{"formula": "Au₃In₅Sn", "case": "(010)-oriented film, ~14 Å thick ({110} of the parent cubic lattice), outermost In replaced by Sb", "xc": "DFT-r2SCAN", "remark": "doubtful", "density of electronic states g(E) within roughly 0.2 eV on either side of the Fermi level [states/eV per atom]": 0.343}
{"formula": "HfScZr₆", "sg": "Amm2", "xc": "DFT-r2SCAN", "unit-cell edge length a [Å]": 5.124, "b [Å]": 6.501, "c lattice constant [Å]": 11.24}
{"formula": "TiS2", "sg": "I4/m", "case": "neutral Ti vacancy, 36-atom cell", "xc": "DD-PBE0", "theoretical largest gap near EF [eV]": 1.073, "theoretical occupied-unoccupied gap [eV]": 1.073, "experimental value": "undoped TiS2 (P-3m1): band gap 0.2 eV (approximate, degenerate semiconductor)"}
{"formula": "BrH₄Sb", "sg": "P4/nmm", "xc": "HSE06+D3", "unit-cell edge length a [Å]": 6.268, "c lattice constant [Å]": 4.679, "density [g/cm^3]": 3.716, "mean nearest-neighbour distance [Å]": 1.841, "avg. distance from Br to its 4 NNs [Å]": 2.649}
{"formula": "SiGe", "sg": "Pmm2", "case": "neutral Si vacancy (site 1 of 5), 64-atom cell", "xc": "DFT-r2SCAN", "remark": "doubtful: a label or description may not fit the structure that was computed", "mean outward displacement of first-shell atoms from the defect site [Å]": -0.546}
{"formula": "KPbIrH6", "sg": "P3m1", "xc": "optB86b-vdW", "remark": "doubtful: it includes the strain energy of another functional's geometry", "E_f [eV/atom]": -0.14}
{"formula": "WMoSSe3", "sg": "P-6m2", "case": "Nb substituting for Mo, 1 in 6", "xc": "DFT-HSE06", "remark": "doubtful", "M_tot per cell [μB]": 0.500, "maximum atom-resolved spin moment [μB]": 0.164}
{"formula": "Al₃InSb₄ (010) surface", "sg": "Cm", "case": "slab thickness = 4.4 Å", "xc": "DFT-PBEsol", "surface energy σ [J/m2]": 0.49}
{"formula": "Li2CrF6", "sg": "P42/mnm", "case": "Pd substituting for Li, 1 in 8", "xc": "PBE0", "theoretical occupied-unoccupied gap [eV]": 2.203, "M_tot per cell [μB]": 11, "maximum atom-resolved spin moment [μB]": 2.570}
{"formula": "Mg3PdGa2Al3", "sg": "P-62m", "xc": "PET-OMat-S (machine-learned potential)", "frequency of the lowest Γ-point optical mode (negative values denote imaginary frequencies) [cm-1]": 101.8}
{"formula": "H₆MnNa₂", "sg": "Fm3̄m", "xc": "vdW-DF-cx+SOC", "remark": "doubtful", "electron effective mass m* [m_0]": 1.85}
{"formula": "Fe₁₀PbSn", "sg": "C2/m", "xc": "MACE-MPA-0 (machine-learned potential)", "polycrystalline shear wave velocity [km/s]": 2.642, "Debye characteristic temperature from elastic data [K]": 370.6}